Calculated properties

With HISS, we obtain for La2AuAl7 (P4mm) a volume of 20.9 Å³/atom.
Calculations on SrCo2Ge2 (Fmmm) with AM05 yield a density of states within about 0.4 eV of the Fermi level of 0.627 states/eV per atom.